DFT results

compound & symmetry & theory & result \\
\hline
Rb$_3$AuI$_4$ & Cmmm & PBEsol & electron effective mass 0.41 m₀ \\
YCu$_5$As & P4/mmm & MACE-MPA-0 (machine-learned potential) & enthalpy of formation 0.08 eV per atom \\
Ti$_2$IrAl$_5$ & C222 & PBEsol+DMFT & calculated band gap 0.00 eV \\
BaGaTaO$_5$ & C2/c & MACE-MPA-0 (machine-learned potential) & V/N 15.0 A^3/atom \\